With r²SCAN, we obtain for Hg6TeS5 (space group P1, triclinic) (remark: doubtful: it includes the strain energy of another functional's geometry) a mixing energy relative to HgTe and HgS in the P3221 structure of 16.52 meV per atom. With SCAN+rVV10, we obtain for ordered HgTe0.5S0.5 (space group P1, triclinic) (remark: doubtful: it includes the strain energy of another functional's geometry) a mixing energy relative to HgTe and HgS in the P3221 structure of 29.76 meV per atom.